DFT results

Within rev-vdW-DF2, O in place of one Ni atom in the top plane of the ferromagnetic Ni(100) surface (O relaxes off the site) (remark: this method missed its lab check on pure metals) is found to have an O-for-Ni replacement energy (reservoirs: gaseous H$_{2}$O minus H$_{2}$, ferromagnetic bulk Ni) of 0.15 eV and an energy of segregation from the corresponding site 5.2 Å deep to this site (negative if favorable) of -2.80 eV.

a single Mg_Al defect 4.7 Å beneath the Al-terminated (001) surface of θ-CuAl$_{2}$ was studied in RPBE on rescaled rev-vdW-DF2 geometries (remark: the same calculation in rev-vdW-DF2 missed its lab check on pure metals), where its substitution energy of Mg for Al relative to bulk Mg and bulk Al equals 0.05 eV.

Within BEEF-vdW on rescaled rev-vdW-DF2 geometries, Cl substituting for one Mo atom at a depth of 2.5 Å in Mo(111) (remark: the same calculation in rev-vdW-DF2 missed its lab check on pure metals) is found to have a substitutional formation energy E$_{f}$ (μ_Cl from gaseous HCl minus 1/2 H$_{2}$, μ_Mo from bulk solid Mo) of 4.38 eV and an energy of segregation from the corresponding site 5.2 Å deep to this site (negative if favorable) of 0.07 eV.

a single F-for-Ni substitution 1.7 Å under the mixed Ni–Si termination of NiSi(111) (axes b < a < c, F relaxes off the site) was studied in BEEF-vdW on rescaled rev-vdW-DF2 geometries (remark: the same calculation in rev-vdW-DF2 missed its lab check on pure metals; metastable, as the impurity lies over 1 eV lower away from the site), where its substitutional defect formation energy E$_{f}$ (F source: gaseous HF − ½ H$_{2}$, Ni sink: ferromagnetic solid Ni) equals 3.05 eV and its energy of segregation from the corresponding site 4.0 Å deep to this site (negative if favorable) equals -0.21 eV.

Within BEEF-vdW on rescaled rev-vdW-DF2 geometries, N_Rh in RhAl(110) (Al/Rh-terminated, site depth 0.2 Å) (N relaxes off the site) (remark: the same calculation in rev-vdW-DF2 missed its lab check on pure metals; metastable, as the impurity lies lower away from the site) is found to have a N-on-Rh defect formation energy E$_{f}$ (chemical potentials: gas-phase NH$_{3}$ − 3/2 H$_{2}$ for N, elemental solid for Rh) of 3.14 eV and an energy of segregation from the corresponding site 4.3 Å deep to this site (negative if favorable) of -1.08 eV.

Within RPBE on rescaled rev-vdW-DF2 geometries, one ruthenium atom incorporated on the niobium sublattice of NbSi$_{2}$ at 0.7 Å below the silicon-terminated (10$\bar{1}$2) face (remark: the same calculation in rev-vdW-DF2 missed its lab check on pure metals) is found to have a substitution energy of Ru for Nb relative to bulk Ru and bulk Nb of -0.20 eV and an energy of segregation from the corresponding site 4.1 Å deep to this site (negative if favorable) of -0.87 eV.

Within rev-vdW-DF2, antimony replacing one host atom in the outermost plane of the rhodium (111) surface (remark: this method missed its lab check on pure metals) is found to have a Sb-on-Rh defect formation energy E$_{f}$ (chemical potentials: gas-phase SbH$_{3}$ − 3/2 H$_{2}$ for Sb, elemental solid for Rh) of -3.40 eV and an energy of segregation from the corresponding site 4.3 Å deep to this site (negative if favorable) of -1.71 eV.

Within BEEF-vdW on rescaled rev-vdW-DF2 geometries, Ni in place of one Si atom 2.5 Å below the Si-terminated tetragonal MoSi2(112) surface (remark: the same calculation in rev-vdW-DF2 missed its lab check on pure metals) is found to have a substitutional incorporation energy of Ni from its ferromagnetic elemental solid, with the displaced Si placed in solid Si of 1.19 eV and an energy of segregation from the corresponding site 4.4 Å deep to this site (negative if favorable) of -0.56 eV.

Ta substituting for one Al atom at a depth of 4.7 Å in Al(111) was studied in RPBE on rescaled rev-vdW-DF2 geometries (remark: the same calculation in rev-vdW-DF2 missed its lab check on pure metals), where its substitution energy of Ta for Al relative to bulk Ta and bulk Al equals -0.83 eV.

a single Ru-for-Al substitution 2.1 Å under the mixed Al–Ni termination of NiAl(110) was studied in r2SCAN+rVV10 on rescaled rev-vdW-DF2 geometries (remark: the same calculation in rev-vdW-DF2 missed its lab check on pure metals), where its substitution energy of Ru for Al relative to bulk Ru and bulk Al equals 2.10 eV and its energy of segregation from the corresponding site 4.2 Å deep to this site (negative if favorable) equals -0.16 eV.

P in place of one N atom 0.8 Å below the N-terminated ε-TaN(10-11) surface was studied in RPBE on rescaled rev-vdW-DF2 geometries (remark: the same calculation in rev-vdW-DF2 missed its lab check on pure metals), where its substitution energy (P taken from gaseous PH3 minus 3/2 H2, N returned to gaseous NH3 minus 3/2 H2) equals 0.02 eV and its energy of segregation from the corresponding site 4.8 Å deep to this site (negative if favorable) equals -2.81 eV.

silicon replacing one host atom in the outermost plane of the iridium (111) surface was studied in BEEF-vdW on rescaled rev-vdW-DF2 geometries (remark: the same calculation in rev-vdW-DF2 missed its lab check on pure metals), where its substitution energy of Si for Ir relative to bulk Si and bulk Ir equals -0.98 eV and its energy of segregation from the corresponding site 4.4 Å deep to this site (negative if favorable) equals -0.74 eV.